DFT results

Q: What does vdW-DF2 give for EtI adsorbed on bare RuO2(110) (coverage 0.85 per nm², intact)?
A: The length of the shortest adsorbate-to-surface I-Ru bond is 2.93 angstrom.

Task: estimate the DFT (LDA) result for a two-dimensional SnSe monolayer with the SnS-type lattice (initially polar structure relaxed at -2% zigzag strain and fixed armchair cell length) (remark: not checked against measurements; it has no polar well).
Answer: calculated Eg 0.41 eV